First-principles data

| crystal | symmetry | theory | remark | Hf₂TaN₃–Zr₂TaN₃ mixing energy (Immm endmembers as reference) [meV/atom] |
|---|---|---|---|---|
| HfZr3Ta2N6 | C2 | DFT-PBEsol | doubtful: the cell and its end members may not have kept one structure | -1.693 |